rhombohedral CaNbO$_3$ in #167 by DFT (r2SCAN) => n(193 nm) 1.967, imaginary part of the refractive index at 193 nm 1.390